{"formula": "Ga2B3N3P2", "sg": "No. 8", "xc": "DFT-r2SCAN", "hole effective mass mh* harmonically averaged over directions [m_0]": 0.364}
{"formula": "ScGaO3", "sg": "R32", "case": "at 4 GPa", "xc": "PBEsol+D3(BJ)", "remark": "doubtful", "hole effective mass mh* harmonically averaged over directions [m_0]": 2.416}
{"formula": "KAgAlF5", "sg": "Pmmm", "case": "+1.12% shear strain between [001] and [100]", "xc": "DFT-PBEsol", "remark": "doubtful", "hole effective mass mh* harmonically averaged over directions [m_0]": 4.949}
{"formula": "indium monosulfide (InS)", "case": "2D form, uniaxial strain εxx = +2.4%, x ∥ shortest lattice vector", "xc": "DFT-PBEsol", "remark": "doubtful", "hole effective mass mh* harmonically averaged over directions [m_0]": 3.337}